Calculations on HfTaN₂ (P4/mmm) with r²SCAN yield a volume of 11.1 Å³ per atom.